* a-SiO2 (4.1 OH/nm²), isopropoxodimethylaluminium adsorbed on a full inhibitor layer of bis(dimethylamino)dimethylsilane (bound by SiMe2(NMe2)2 + H* → SiC4H12N* + C2H7N; 2.1 per nm²), less one molecule per cell,, lateral cell area 1.45 nm², under 10 Pa of gas: transition-state theory on ωB97M-V//r2SCAN+rVV10 (remark: not checked against measurements; one patch of a glass that a learned potential made; the reference layer relaxed to a lower form; the slab has a lower form; with estimated vibrations) log10 of the fractional coverage of physisorbed or chemisorbed intact molecules in equilibrium with the gas at 250 °C, not counting reactions -0.4
* a-Al2O3 (7.2 OH/nm²), bis(ethylcyclopentadienyl)ruthenium adsorbed on a full inhibitor layer of bis(dimethylamino)dimethylsilane (bound by SiMe2(NMe2)2 + H* → SiC4H12N* + C2H7N; 1.8 per nm²), less one molecule per cell,, lateral cell area 1.11 nm², under 10 Pa of gas: transition-state theory on optB88-vdW//r2SCAN+rVV10 (remark: not checked against measurements; one patch of a glass that a learned potential made; the slab has a lower form; with estimated vibrations) log10 of the fractional coverage of physisorbed or chemisorbed intact molecules in equilibrium with the gas at 250 °C, not counting reactions -1.4
* amorphous Si3N4 film surface with NH2 and NH site densities of 4.3 and 4.3 nm⁻², respectively, H2O adsorbed on a full inhibitor layer of benzenethiol (bound by PhSH + NH2* → C6H5S* + NH3; 3.4 per nm²), lateral cell area 1.16 nm², under 10 Pa of gas: transition-state theory on optB88-vdW//r2SCAN+rVV10 (remark: r2SCAN+rVV10 missed its lab check on layers' densities and losses; one patch of a glass that a learned potential made; the slab has a lower form) log10 of the fractional coverage of physisorbed or chemisorbed intact molecules in equilibrium with the gas at 250 °C, not counting reactions -9.2
* clean Ru(0001) surface, RuO4 adsorbed on a full inhibitor layer of 2,2,6,6-tetramethyl-3,5-heptanedione (enol) (bound by Hthd → C11H19O2* + ½ H2; 1.9 per nm²), lateral cell area 1.57 nm², under 10 Pa of gas: transition-state theory on r2SCAN+rVV10 (remark: not checked against measurements; the adsorbed precursor is ionized, so this holds only at about one per cell; with estimated vibrations) log10 of the fractional coverage of physisorbed or chemisorbed intact molecules in equilibrium with the gas at 250 °C, not counting reactions -2.0
* pristine TiN(100), bis(ethylbenzene)molybdenum adsorbed on a full inhibitor layer of butanal (bound by butanal → C4H7O* + ½ H2; 5.6 per nm²), less one molecule per cell,, lateral cell area 1.78 nm², under 10 Pa of gas: transition-state theory on optB88-vdW//r2SCAN+rVV10 (remark: not checked against measurements; with estimated vibrations) log10 of the fractional coverage of physisorbed or chemisorbed intact molecules in equilibrium with the gas at 250 °C, not counting reactions -4.3
* clean W(110) surface, Mo(CO)6 adsorbed on a full inhibitor layer of trichloro(propyl)silane (bound by Si(nPr)Cl3 → SiC3H7* + 3 Cl*; 1.3 per nm²), lateral cell area 1.48 nm², under 10 Pa of gas: transition-state theory on r2SCAN+rVV10 (remark: not checked against measurements; the adsorbed molecule has taken so much charge that it has all but reacted; the inhibitors move aside, over an unknown barrier; with estimated vibrations) log10 of the fractional coverage of physisorbed or chemisorbed intact molecules in equilibrium with the gas at 250 °C, not counting reactions 0.0
* a-HfO2 (6.7 OH/nm²), bis(ethylcyclopentadienyl)ruthenium adsorbed on a full inhibitor layer of trimethoxy(propyl)silane (bound by Si(nPr)(OMe)3 + H* → SiC5H13O2* + CH4O; 2.5 per nm²), lateral cell area 1.19 nm², under 10 Pa of gas: transition-state theory on optB88-vdW//r2SCAN+rVV10 (remark: not checked against measurements; one patch of a glass that a learned potential made; with estimated vibrations) log10 of the fractional coverage of physisorbed or chemisorbed intact molecules in equilibrium with the gas at 250 °C, not counting reactions -5.9